First-principles data

Crystal  Case  Theory  Remark  Result
hcp Ru(0001) / Si-terminated fluorite CoSi2(111) junction  listed from the bottom up, matched at 16:9 surface cells, strained by up to 2.1%, close-packed rows parallel  DFT-PBEsol  the same calculation in r2SCAN missed its lab check; an idealized interface  work of adhesion between lower ruthenium and upper CoSi₂ 4.15 J/m^2
W2N (fcc metal with ordered N in half of its octahedral holes)(001) / bcc Mo(110) junction  listed from the bottom up, matched at 3:8 surface cells, strained by up to 2%, each crystal's close-packed rows turned from the last one's by 8°  DFT-r2SCAN  this method missed its lab check; an idealized interface; a lower structure may exist  adhesion work Wa of Mo on underlying W₂N 4.49 J/m^2